Calculated properties

Calculations on the aqueous reduction [WOF2(OH)(H2O)2] + H⁺ + e⁻ → [WF2(OH)2(H2O)2] with ωB97M-V/C-PCM//B3LYP-D4 with no outer waters (remark: the same calculation in ωB97M-V/SMD missed its lab check) yield a standard electrode potential relative to the standard hydrogen electrode (SHE) of -0.70 V.

With LC-ωPBE-D3(BJ)/SMD//B3LYP-D4 with no outer waters, we obtain for aqueous [Sn(C6H5O7)(OH)3]²⁻ + 2 H⁺ + 2 e⁻ → [Sn(C6H4O7)(H2O)]²⁻ + 2 H2O (ligand, in any protonation state: citrate) (remark: the same calculation in ωB97M-V/SMD missed its lab check; the method's mean absolute error on like measurements is 0.44 V) a standard electrode potential relative to the standard hydrogen electrode (SHE) of 0.02 V.

Calculations on the aqueous half-reaction [Cu(NH3)5(H2O)]³⁺ + e⁻ ⇌ [Cu(NH3)5]²⁺ + H2O with ωB97M-V/SMD//B3LYP-D4 with no outer waters and a literature proton hydration energy (remark: this method missed its lab check; the method's mean absolute error on like measurements is 0.49 V) yield a standard electrode potential relative to the standard hydrogen electrode (SHE) of 2.55 V.

Calculations on the aqueous half-reaction [PtCl2(OH)4]²⁻ + 2 H⁺ + 2 e⁻ ⇌ [PtCl2(OH)2]²⁻ + 2 H2O with PBE0-D3(BJ)/SMD//B3LYP-D4 with no outer waters (remark: the same calculation in ωB97M-V/SMD missed its lab check; the method's mean absolute error on like measurements is 0.38 V) yield a standard electrode potential relative to the standard hydrogen electrode (SHE) of 1.03 V.

With LC-ωPBE-D3(BJ)/SMD//B3LYP-D4 with no outer waters, we obtain for the aqueous half-reaction [VOF5]²⁻ + H⁺ + e⁻ ⇌ [VF5(OH)]²⁻ (remark: the same calculation in ωB97M-V/SMD missed its lab check; the method's mean absolute error on like measurements is 0.44 V) a standard electrode potential relative to the standard hydrogen electrode (SHE) of 1.05 V.

With PBE0-D3(BJ)/SMD//B3LYP-D4 with 12 explicit outer waters, we obtain for the proton-coupled electron transfer [TiOF(H2O)4]⁺ + e⁻ + H⁺ → [TiF(OH)(H2O)4]⁺ in water (remark: the method's mean absolute error on like measurements is 0.19 V) a standard electrode potential relative to the standard hydrogen electrode (SHE) of 0.12 V.

Calculations on the (2+/+) half-cell of aqueous [NiF(H2O)5] with ωB97M-V/SMD//B3LYP-D4 with no outer waters and a literature proton hydration energy (remark: this method missed its lab check; the method's mean absolute error on like measurements is 0.49 V) yield a standard electrode potential relative to the standard hydrogen electrode (SHE) of 3.20 V.

Calculations on the aqueous half-reaction [Cu(C3H4N2)3(H2O)2]²⁺ + e⁻ ⇌ [Cu(C3H4N2)3]⁺ + 2 H2O (ligand, in any protonation state: imidazole) with ωB97M-V/SMD//B3LYP-D4 with no outer waters and a literature proton hydration energy (remark: this method missed its lab check; the method's mean absolute error on like measurements is 0.49 V) yield a standard electrode potential relative to the standard hydrogen electrode (SHE) of 0.50 V.